Calculated properties

Formula & Symmetry & System & Theory & Remark & Result \\
\hline
As2Te2Se & R-3m & - & vdW-DF3-opt2 & - & volume 26.5 Å³/atom \\
Sn2P2Se6 & Pc & - & r²SCAN+rVV10 & - & net magnetic moment 0.00 μB/atom \\
K2MgTe2 & Ibam & - & r²SCAN+rVV10 & - & bulk modulus 19 GPa \\
BiGa$_2$P & I-42d & Vac$_\text{Ga}^{0}$, μ_Ga at the Ga-rich limit & DFT (r2SCAN) & - & formation energy 2.19 eV \\
Lu2SI2 & R-3m & - & DFT (r2SCAN) & - & calculated band gap 0.00 eV \\
hexagonal niobium disilicide(10-11) & - & - & DFT (r2SCAN) & on (10−11), O next to Nb and Si, H to Si & energy of H2O's fragments side by side in r2SCAN -0.64 eV \\
Y3N2 & R-3m & - & DFT (r2SCAN) & - & density 5.29 g/cm³; energy above competing phases 31 meV/atom; cohesive energy 5.92 eV/atom; states at Fermi level 0.40 per eV per atom \\
Y3Al4 & Immm & - & DFT (PBEsol) & - & volume 22.3 Å³/atom \\